Computed values

RbLiF2 in C2/c by an optimally tuned hybrid (PBE-based, with a spin-orbit correction) → theoretical lowest direct band gap minus fundamental band gap from the optimally tuned hybrid 0.00 eV
Li2PO2N in Cmc2_1 by hybrid DFT (HSE06) → total magnetic moment per atom 0.00 μB per atom
FeNbI6 in C2 by r²SCAN+U+rVV10 → theoretical smallest direct band-gap energy E_g,dir 0.39 eV
Cu2NiO4 in Fd-3m by DFT (r2SCAN) → maximum atomic magnetic moment μ_max 1.70 μB, net magnetization 0.00 T, magnitude of the spin polarisation P at the Fermi energy 0.0 %, energetic preference for ferromagnetism over the lowest-lying alternative ordering -19 meV per magnetic atom
Lu3O3ClF2 in P-3m1 by DFT (PBE) → volume per atom 15.4 Å3/atom
Li2ZrN2 in P-3m1 by HSE06 under pressure (with r²SCAN's cells and pressures) → volume deformation potential a_V of the HSE06 gap -0.46 eV, volume deformation potential a_V of the smallest direct HSE06 gap 0.09 eV
CsPS3 in C222_1 by r²SCAN+rVV10 → total magnetic moment per atom 0.00 μB per atom
VCoP2 in P-3m1 by DFT (r2SCAN) → formation energy per atom -0.68 eV atom⁻¹